compound & symmetry & system & theory & remark & ratio to the clean film's ballistic conductance (along the same crystal direction) \\
\hline
Al$_2$Cu & I4/mcm, no. 140 & freestanding 1.12 nm thick membrane with (101) surface orientation, made, 18 atomic layers, both faces Al-terminated and cut 0.34 Å above the next Cu layer, with 4.3 N atoms/nm² adsorbed in an ordered layer on the top face, 300 K, current along [1-1-1] & RPBE on rescaled r²SCAN geometries & not checked against measurements; partly reconstructed from the ideal cut; for the clean film: partly reconstructed from the ideal cut & 0.805 \\
PTa & I4$_1$md, no. 109 & freestanding 1.14 nm thick membrane with (001) surface orientation, made, 8 atomic layers, unlike faces with the top one Ta-terminated, with 9 O atoms/nm² adsorbed in an ordered layer on the top face, 300 K, current along the less conductive in-plane <100> axis & PBEsol + non-self-consistent spin-orbit coupling on rescaled r²SCAN geometries & not checked against measurements; for the clean film: functionals differ widely on its moments & 0.453 \\
Rh & Fm$\bar{3}$m, no. 225 & freestanding 3.08 nm thick membrane with (111) surface orientation, made, 14 atomic layers, with 8 O atoms/nm² adsorbed in an ordered layer on the top face, 300 K, current along [1-21] & PBEsol on rescaled r²SCAN geometries & not checked against measurements; for the clean film: functionals differ widely on its moments & 0.871 \\
Si$_2$Ti & Fddd, no. 70 & freestanding 0.87 nm thick membrane with (111) surface orientation, made, with a the shortest axis and c the longest, 14 atomic layers, both faces Si-terminated and cut 0.28 Å above the next Si layer, with 4.4 Cl atoms/nm² adsorbed in an ordered layer on the top face, 300 K, current along [1-10] & PBEsol on rescaled r²SCAN geometries & not checked against measurements; for the clean film: partly reconstructed from the ideal cut & 0.869 \\